First-principles data

According to DFT-r2SCAN, the As_Al defect in 2H-AlN (charge state -2, As relaxed off-center) has an interatomic distance from As to each of its 2 nearest N among the neighbours of As and of its original site of 2.01 Å, a k_stretch(As–N) for the 2 nearest N neighbouring As or its starting site of 7.2 eV/Å², an As–N distance for the 3rd nearest N atom among the neighbors of As and of its initial site of 2.50 Å, a stretching constant k(As–N) for the 3rd nearest N among atoms neighboring As or its starting site of 1.2 eV/Å², an As–N distance (4th nearest N among the neighbors of As and of its original site) of 2.85 Å and an As–N stretching force constant for the 4th nearest N among the neighbors of As and of its initial site of 2.4 eV/Å².
At the DFT-PBEsol level, the As_Si defect in beta-Si₃N₄ (space group P6₃/m, hexagonal) (q = -1, As displaced from the lattice site on relaxation, similar to a vacancy–interstitial complex) (remark: its small supercell probably lowers the symmetry) shows a minimum arsenic–nitrogen separation within the combined coordination environment of As and its starting site of 1.88 Å, a longitudinal spring constant between arsenic and its nearest nitrogen atom among the neighbors of its relaxed and initial positions of 11.6 eV/Å², a d(As–N) for the 2nd–3rd closest N neighboring As or its starting site of 1.92 Å, a k_stretch(As–N) for the 2nd–3rd nearest N neighbouring As or its starting site of 10.0 eV/Å², an As–N distance (4th nearest N among the neighbors of As and of its original site) of 3.34 Å and an As–N stretching force constant for the 4th nearest N among the neighbors of As and of its initial site of -0.7 eV/Å².